Simulation summary

| Formula | Symmetry | Theory | Result |
|---|---|---|---|
| X2 phase yttrium orthosilicate | - | DFT (r2SCAN) | elastic constant C44 60.1 GPa; elastic constant C55 77.8 GPa; elastic constant C66 49.5 GPa; elastic constant C15 -11.7 GPa; elastic constant C25 -2.0 GPa; elastic constant C35 24.4 GPa |
| Au₄Mg₂Pd | I4/mmm, #139 | DFT (r2SCAN) | elastic constant C11 198 GPa; elastic constant C12 72.0 GPa; elastic constant C13 88.1 GPa; elastic constant C33 137 GPa; elastic constant C44 48.4 GPa; elastic constant C66 22.8 GPa |